Computed values

Q: What does DFT (r2SCAN) give for Ni1 Sb2 Zr6 (P-62m, hexagonal)?
A: The DOS at EF with SOC is 0.73 per eV per atom.